With HISS, we obtain for interstitial O (O_{i}) in corundum (alumina) (overall spin moment 1 μB when the defect charge is -1, 0 μB when it is -2) (remark: one charge is never the lowest (negative U); from an extrapolated curve; such barriers missed their lab check, and real ones can be far lower) an Eb,p (classical, CC diagram, q = -2 before capture) of 0.26 eV.
Calculations on a Mo atom occupying a Hf lattice site (MoHf) in monoclinic hafnium oxide (overall spin moment 2 μB when the defect charge is -2, 1 μB when it is -3) with hybrid DFT (HSE06) (remark: one charge is never the lowest (negative U); the carrier changes its orbital on the way; from an extrapolated curve; such barriers missed their lab check, and real ones can be far lower) yield a classical e⁻ capture barrier (CCD curve crossing, q_initial = -2) of 0.30 eV and a Marcus barrier for conduction-band electron capture by the -2 charge state of 0.28 eV.
With HISS, we obtain for C on N's site in β-Si3N4 [P63/m] (on the N site with 3 Si neighbours at a mean 1.74 Å, net spin 1 μB at charge 0 and 0 μB at charge -1, in a metastable form at charge 0) (remark: from an extrapolated curve; such barriers missed their lab check, and real ones can be far lower) an Eb,p (classical, CC diagram, q = -1 before capture) of 0.94 eV.
Calculations on W on In's site in InGaZnO4 [P2/m] (with its cations ordered, on the In site with 6 O neighbours at a mean 2.19 Å, net spin 0 μB at charge +3 and 1 μB at charge +2) with DFT (r2SCAN) (remark: from an extrapolated curve; such barriers missed their lab check, and real ones can be far lower) yield a classical e⁻ capture barrier (CCD curve crossing, q_initial = +3) of 0.07 eV, a Marcus barrier for conduction-band electron capture by the +3 charge state of 0.04 eV and an activation barrier for capture of a hole at charge +2, Marcus model of 0.03 eV.
With DD-r²SCAN, we obtain for a vanadium atom occupying a Si lattice site in 4H-silicon carbide [P63mc] (at the k site of Si, total magnetic moment 1 μ_B for q = 0 and 2 μ_B for q = -1) (remark: such barriers missed their lab check, and real ones can be far lower) a classical e⁻ capture barrier (CCD curve crossing, q_initial = 0) of 0.84 eV, a Marcus barrier for conduction-band electron capture by the 0 charge state of 0.77 eV, an Eb,p (classical, CC diagram, q = -1 before capture) of 2.04 eV and an activation barrier for capture of a hole at charge -1, Marcus model of 1.79 eV.
With DFT (r2SCAN), we obtain for the H–vacancy complex (H_{i}–V_{Si}) in diamond cubic silicon [Fd-3m] (overall spin moment 0 μB when the defect charge is +1, 1 μB when it is 0) (remark: the carrier changes its orbital on the way; from an extrapolated curve; such barriers missed their lab check, and real ones can be far lower) a classical e⁻ capture barrier (CCD curve crossing, q_initial = +1) of 0.93 eV.
Calculations on a Sb atom occupying a Ga lattice site (SbGa) in wurtzite gallium nitride (overall spin moment 1 μB when the defect charge is +1, 0 μB when it is 0) with hybrid DFT (HSE06) (remark: one vibration describes it poorly; from an extrapolated curve; such barriers missed their lab check, and real ones can be far lower) yield an Eb,p (classical, CC diagram, q = 0 before capture) of 0.72 eV.
With HISS, we obtain for the vacancy–S complex (VO–SO) in α-quartz silica (total magnetic moment 1 μB for q = +1 and 0 μB for q = 0, metastable configuration at q = 0) (remark: one charge is never the lowest (negative U); such barriers missed their lab check, and real ones can be far lower) a classical e⁻ capture barrier (CCD curve crossing, q_initial = +1) of 0.52 eV and a Marcus barrier for conduction-band electron capture by the +1 charge state of 0.50 eV.
Calculations on Ni on Ga's site in zinc-blende GaAs [F-43m] (net spin 3 μB at charge 0 and 2 μB at charge -1) with hybrid DFT (HSE06) (remark: a real capture probably passes through an excited state; from an extrapolated curve; such barriers missed their lab check, and real ones can be far lower) yield a classical e⁻ capture barrier (CCD curve crossing, q_initial = 0) of 2.05 eV, a Marcus barrier for conduction-band electron capture by the 0 charge state of 2.02 eV and an activation barrier for capture of a hole at charge -1, Marcus model of 0.00 eV.
With HISS, we obtain for the vacancy–Y complex (VAl–YAl) in wurtzite aluminum nitride (total magnetic moment 2 μB for q = +1 and 3 μB for q = 0, metastable configuration at q = +1) (remark: the same atoms are lower as another defect; may be a broken-symmetry spin state; the spin is unsure; such barriers missed their lab check, and real ones can be far lower) an Eb,p (classical, CC diagram, q = 0 before capture) of 0.04 eV and an activation barrier for capture of a hole at charge 0, Marcus model of 0.08 eV.
With DD-r²SCAN, we obtain for a substitutional Pt atom (PtGe) in diamond-cubic germanium [Fd-3m] (overall spin moment 0 μB when the defect charge is 0, 1 μB when it is -1) (remark: the spin is unsure; the carrier changes its orbital on the way; from an extrapolated curve; such barriers missed their lab check, and real ones can be far lower) a classical e⁻ capture barrier (CCD curve crossing, q_initial = 0) of 0.24 eV.
With DD-r²SCAN, we obtain for the vacancy–B complex (VSi–BGe) in zinc-blende SiGe [F-43m] (ordered compound, not a random alloy, M_tot(q = 0) = 1 μB, M_tot(q = -1) = 2 μB) (remark: the spin is unsure; from an extrapolated curve; such barriers missed their lab check, and real ones can be far lower) a classical e⁻ capture barrier (CCD curve crossing, q_initial = 0) of 0.70 eV.